Calculated properties

[HSE06] BeGeP2 [I-42d]: calculated least direct gap = 1.93 eV